r2SCAN, from the Fermi surface gives tetragonal AlZn₂Zr₂ (I4/mmm) a mean plasma frequency of 4.25 eV.